{"formula": "Au5Cu(010)", "sg": "Amm2", "case": "7.1 Å slab", "xc": "HSE06", "near-Fermi-level density of states (DOS, window half-width ≈ 0.2 eV) [states/eV per atom]": 0.221}